Computed values

Task: estimate the r2SCAN result for Pd8In2As (space group Immm).
Answer: interband ε2 (3 eV) 9.5 and interband ε2 (5 eV) 5.5

Q: What does r2SCAN give for tetragonal AlMoZn2 (space group P4/mmm)?
A: The interband ε2 (3 eV) is 13 and the interband ε2 (5 eV) is 13.

Task: estimate the r2SCAN result for cubic GaHfPdPt (space group F-43m).
Answer: interband ε2 (0.5 eV) 49, interband ε2 (0.75 eV) 32, interband ε2 (1 eV) 44, interband ε2 (1.25 eV) 32, interband ε2 (1.5 eV) 17 and interband ε2 (2 eV) 7.8

Task: estimate the r2SCAN result for cubic Ba2LaO6Pt (space group Fm-3m).
Answer: interband ε2 (3 eV) 0.24 and interband ε2 (5 eV) 5.5

Q: What does r2SCAN give for Mn2NbAl (space group P4/mmm)?
A: The interband ε2 (0.5 eV) is 35, the interband ε2 (0.75 eV) is 37, the interband ε2 (1 eV) is 31, the interband ε2 (1.25 eV) is 25, the interband ε2 (1.5 eV) is 22 and the interband ε2 (2 eV) is 18.

Task: estimate the r2SCAN result for Hf4CuC3 (space group P63/mmc).
Answer: interband ε2 (3 eV) 11 and interband ε2 (5 eV) 8.0

Q: What does r2SCAN give for monoclinic AsPd8S2 (space group C2/m)?
A: The interband ε2 (3 eV) is 13 and the interband ε2 (5 eV) is 6.5.

Q: What does r2SCAN give for tetragonal Al2EuGa2 (space group I4/mmm)?
A: The interband ε2 (0.5 eV) is 55, the interband ε2 (0.75 eV) is 37, the interband ε2 (1 eV) is 29, the interband ε2 (1.25 eV) is 25, the interband ε2 (1.5 eV) is 24 and the interband ε2 (2 eV) is 21.